Computed values

When YBiO₄(1 1 -1) surface (P2/c) is calculated with band alignment in G0W0 (on r²SCAN's bands), the E_vac − E_VBM (G0W0, lowest-energy surface) is 8.10 eV and the G0W0 electron affinity is 5.82 eV.
When the (100) surface of ZnInAlSe4 (I-4) is calculated with band alignment in G0W0 (on r²SCAN's bands), the E_vac − E_VBM (G0W0, lowest-energy surface) is 7.71 eV and the G0W0 electron affinity is 4.73 eV.
We ran band alignment in G0W0 (on r²SCAN's bands) on SnB₂O₃F₂(10-10) surface (P31m) and found that its E_vac − E_VBM (G0W0, lowest-energy surface) is 8.26 eV and its G0W0 electron affinity is 1.00 eV.
When thorium nitride iodide(0 0 1) surface (P4/nmm) is calculated with band alignment in G0W0 (on r²SCAN's bands), the E_vac − E_VBM (G0W0, lowest-energy surface) is 6.76 eV and the G0W0 electron affinity is 2.42 eV.
When tetragonal scheelite bismuth vanadate(0 0 1) surface is calculated with band alignment in G0W0 (on r²SCAN's bands), the E_vac − E_VBM (G0W0, lowest-energy surface) is 7.95 eV and the G0W0 electron affinity is 4.52 eV.
When ZrP₂S₆(1 0 0) surface (P4₂/m) is calculated with band alignment in G0W0 (on r²SCAN's bands), the E_vac − E_VBM (G0W0, lowest-energy surface) is 7.10 eV and the G0W0 electron affinity is 4.24 eV.
When MgSnI₄(1 0 0) surface (C2/m) is calculated with band alignment in G0W0 (on r²SCAN's bands), the E_vac − E_VBM (G0W0, lowest-energy surface) is 6.65 eV and the G0W0 electron affinity is 3.28 eV.